With DFT (LDA), we obtain for rs-AlN with 16.7 cation% Ca and 16.7 cation% Ti (σ = 0, single SQS configuration, Al32Ca8Ti8N48) (remark: not checked against measurements) a unit-cell parameter a of 4.194 angstrom. Calculations on W on the Ga site (W_Ga) in GaAs (q = +1, 2 unpaired spins) with DFT-PBEsol yield a W–As distance to the 4 nearest As neighbors of 2.44 angstrom and a W–As stretching force constant for the 4 nearest As neighbors of 10.2 eV/Å². Calculations on the aqueous cleavage of the Hf-N bond of Hf(NH2)3-NHHf(NH2)3 (a cluster model of a nitrogen-rich nitride of Hf) by HF2⁻ (3 further explicit waters, etchant at 1 mol/L, an alternative to the lowest path found, a path on which the metal first binds the new group) with ωB97M-V/C-PCM//B3LYP-D4 (remark: this method missed its lab check; the metal has fewer neighbors than in many solids, so may react far more easily than its film; the metal may hold too few waters; ωB97M-V's barriers on metals are below measured ones; forms with a further bridge, which can be much lower, were left out) yield a maximum Gibbs energy rise from the reactants or any minimum to a later transition state at 25 °C of 80.6 kJ mol⁻¹. With r2SCAN-D4//ωB97X-D3(BJ), we obtain for the gas-phase dissociative electron attachment e⁻ + iPr → CMe2⁻ + H (parent molecule: isopropyl radical) (remark: not checked against measurements) a thermochemical onset at 0 K of 4.08 eV. With G0W0 from r2SCAN + r2SCAN relaxation energies, we obtain for substitutional Ba (Ba_Ge) in Ge (remark: an unsure finite-size correction; not converged with the cell's size; spin-orbit coupling matters here, and is left out; a charge may not be stable; not checked against measurements) a charge-state transition level (-1/0) referenced to the VBM of 0.46 eV. With DFT-PBEsol, we obtain for the step along [1-11] on the (110) surface of NiAl (Pm-3m) (unreconstructed, one layer high, from the vicinal (4 3 -1) surface with terraces 8.2 Å wide) (remark: such dipoles came out smaller than the few measured ones) a step dipole per period along the edge (positive values lower the work function) of 0.174 D. Calculations on the reaction O-[C3H9Si]* + Hf(NMe2)4 → O-Hf(NMe2)3* + [C3H9Si]NMe2 (Hf(NMe2)4 = tetrakis(dimethylamido)hafnium) at a full inhibitor layer of (dimethylamino)trimethylsilane (bound by SiMe3(NMe2) + H* → SiC3H9* + C2H7N; 2.0 per nm²), less one molecule per cell, on β-phase Si3N4(0001) covered by 6.0 OH and 6.0 NH per nm² (surface cell area 1.50 nm²) with ωB97M-V//r2SCAN+rVV10 (remark: not checked against measurements; the separated products may be too high; the slab has a lower form) yield a net reaction energy with reactants and products at infinite separation of -0.67 eV. Calculations on vacancy-mediated Li diffusion in cubic TaC (Fm-3m, No. 225) (Ta-site species + V_Ta pair, chemical-potential range cut off by elemental precipitation or spontaneous vacancies, stability against other compounds not imposed) with optB86b-vdW on r2SCAN geometries (remark: the same calculation in r2SCAN missed its lab check; the lowest pair isn't fully relaxed; may not be converged with the cell's size; diffusion in real samples may be far faster) yield a Q with thermal equilibrium vacancies (Ta-rich limit) of 8.01 eV and a Q with thermal equilibrium vacancies (C-rich limit) of 7.41 eV.